rhombohedral PdNi$_2$Sn$_4$ intermetallic (R$\bar{3}$m) (under 4 GPa pressure) was studied in BLYP, where its D(E) averaged from about 0.2 eV below to about 0.2 eV above E$_F$ equals 0.341 states/eV per atom.
Within mBEEF, tetragonal Rh$_2$ZnIn intermetallic (P4/mmm) is found to have a D(E) averaged from about 0.2 eV below to about 0.2 eV above E$_F$ of 0.303 states/eV per atom and a Fermi-surface average of v$_F$ of 6.743 10⁵ m/s.
tetragonal strontium ruthenium gold silicide (Sr$_2$RuAuSi$_2$) (P$\bar{4}$m2) was studied in WC (remark: doubtful: it includes the strain energy of another functional's geometry), where its formation energy from the elements equals -0.5 eV/atom.
orthorhombic BaSr$_5$Si$_2$O$_{10}$ (Fmm2) ((001) in-plane biaxial strain of -2.4%) was studied in r2SCAN meta-GGA, where its low-frequency dielectric constant equals 18.
tetragonal TaPO$_5$ (P4/nmm) was studied in HSE06 hybrid DFT, where its theoretical E$_{gap}$ equals 5.6 eV.
Within r2SCAN meta-GGA, rhombohedral Sr$_3$As$_2$O$_8$ (R$\bar{3}$m) is found to have an average high-frequency dielectric constant of 3.154, a directionally averaged long-wavelength refractive index of 1.776 and a birefringence (n$_e$ − n$_o$) of 0.017.
Within r2SCAN+SOC, Na2KPdCl5F (Cm) is found to have a volume of 24 Å3/atom.
Within DFT (PBEsol), trigonal tantalum niobium carbide (Ta$_5$NbC$_3$) (P3m1) is found to have a bulk modulus B of 266 GPa.
Within r2SCAN meta-GGA, tetragonal scandium aluminum nitride (ScAl$_2$N$_3$) (I$\bar{4}$m2) (-1.5% strain applied along the [100] axis) is found to have a lowest optical-branch frequency at the BZ center (negative for an imaginary mode) of 207.1 cm-1, an average κ$_L$ at 300 K of 99.38 W m-1 K-1, a basal-plane (⊥ c) lattice thermal conductivity at T = 300 K of 123.8 W m-1 K-1 and a κ$_l$,avg (300 K, no isotope scattering) of 99.46 W m-1 K-1.
orthorhombic potassium calcium bromide (Cmcm) ((001) in-plane biaxial strain of -0.75%) was studied in PBEsol+D3(BJ), where its theoretical minimum direct band gap equals 4.309 eV.
rhombohedral indium gallium aluminum antimonide (InGa$_2$AlSb$_4$) (R3m) was studied in rVV10, where its formation energy from the elements equals -0.1 eV/atom.
Within r2SCAN meta-GGA, orthorhombic Zr$_5$Ir intermetallic (Cmmm) (in the unit cell of Nb$_5$Ir) is found to have a D(E) averaged from about 0.2 eV below to about 0.2 eV above E$_F$ of 1.114 states/eV per atom.
Within AM05, tetragonal HfPtPdCu intermetallic (I$\bar{4}$m2) is found to have a D(E) averaged from about 0.2 eV below to about 0.2 eV above E$_F$ of 0.358 states/eV per atom and a Fermi-surface average of v$_F$ of 5.587 10⁵ m/s.
Within MACE-MPA-0 (machine-learned potential), orthorhombic tantalum ruthenium silicide (TaRuSi) (Cmcm) is found to have a bulk modulus B of 250 GPa.
Within DFT (PBEsol), cubic potassium tantalum oxide (under uniaxial strain of +2% in the [111] direction, other dimensions fixed) is found to have a total energy per atom referenced to zero strain of 5.162 meV/atom and an applied uniaxial stress (σ > 0 for tension) of 6.445 GPa.
Within HSE06 hybrid DFT, monoclinic strontium chromium niobium oxide (Sr$_2$CrNbO$_6$) (C2/m) (+1% strain applied along the [010] axis) (remark: not the ground state; without LO-TO splitting) is found to have a highest phonon wavenumber at q = 0 (without LO–TO splitting) of 852 cm-1.
Within rev-vdW-DF2, monoclinic WMo$_2$STe$_3$Se$_2$ (Cm) ((001) in-plane biaxial strain of +3%) is found to have a total energy per atom referenced to zero strain of 22.01 meV/atom and a half-trace of the in-plane stress tensor (compression negative) of 4.757 GPa.
Within DFT (PBEsol), orthorhombic La$_4$NiIn$_3$ intermetallic (Pmm2) (remark: without LO-TO splitting) is found to have a highest phonon wavenumber at q = 0 (without LO–TO splitting) of 167 cm-1.
Within HISS, rhombohedral Mg$_6$HgSe$_3$Te$_4$ (R3m) is found to have a theoretical E$_{gap}$ of 1.9 eV.
Within r2SCAN meta-GGA, In2Ga3AsP4 (Imm2) is found to have a crystallographic density D$_x$ of 4.635 g/cm^3, an average nearest-neighbor distance of 2.424 Å, a lattice parameter along the a axis of 3.996 Å, a unit-cell parameter b of 4.007 Å, a c lattice constant of 28.54 Å and an average P-site bond length (4 nearest neighbors) of 2.445 Å.
Within r2SCAN meta-GGA, TiSi2-type titanium digermanide ((100) in-plane biaxial strain of +1%) (remark: without LO-TO splitting) is found to have a highest phonon wavenumber at q = 0 (without LO–TO splitting) of 297 cm-1.
tetragonal zinc mercury sulfide (ZnHg$_3$S$_4$) (I$\bar{4}$2m) was studied in DFT (PBEsol), where its formation energy from the elements equals -0.4 eV/atom.
Within HISS, orthorhombic Mn$_2$InGa$_2$ intermetallic (Cmmm) (remark: not the ground state; doubtful: it relaxed to a cell whose proportions differ from the given one's by over 8%) is found to have a magnetization M of 1.7 Bohr magnetons per atom.
Within DFT (PBEsol), tetragonal Fe$_8$Co$_2$GaSn intermetallic (I4/mmm) is found to have a bulk modulus B of 174 GPa.
Within mTASK, monoclinic TlCl$_2$Br (Cm) (under 1.5 GPa pressure) is found to have a theoretical minimum direct band gap of 2.989 eV.
MgY2Cd (P4mm) was studied in LAK, where its volume equals 28 Å3/atom.
cubic calcium cadmium oxide (CaCd$_3$O$_4$) (Pm$\bar{3}$m) was studied in optB86b-vdW, where its D(E) averaged from about 0.2 eV below to about 0.2 eV above E$_F$ equals 0.112 states/eV per atom.
Within HSE06 hybrid DFT, trigonal SnGe$_3$C$_2$ (P3m1) (under 5 GPa pressure) is found to have a lowest optical-branch frequency at the BZ center (negative for an imaginary mode) of 60.08 cm-1.
tetragonal strontium magnesium zinc silicide (SrMgZnSi$_2$) (I$\bar{4}$m2) (in the unit cell of SrAgZnSi$_2$) was studied in r2SCAN meta-GGA, where its D(E) averaged from about 0.2 eV below to about 0.2 eV above E$_F$ equals 0.177 states/eV per atom, its intraband plasma frequency ω$_p$ (isotropic average) equals 2.689 eV, its unscreened plasma energy in the basal plane equals 2.719 eV, its free-carrier plasma energy in the c direction equals 2.629 eV, its ρ × λ (directional average) equals 42.27 10⁻¹⁶ Ω m² and its ab-plane ρ × λ equals 41.93 10⁻¹⁶ Ω m².
Within HSEsol, cubic TiCu$_2$ intermetallic (Fd$\bar{3}$m) is found to have a magnetization M of 0.8 Bohr magnetons per atom.
Within DFT (PBEsol), rhombohedral indium gallium aluminum antimonide (InGa$_3$Al$_4$Sb$_8$) (R3m) is found to have a bulk modulus B of 51 GPa.
monoclinic silver aluminum gallium oxide (Ag$_3$AlGa$_2$O$_6$) (C2/m) (+1% strain applied along the [001] axis) was studied in DD-r2SCANH, where its theoretical E$_{gap}$ equals 2.8 eV.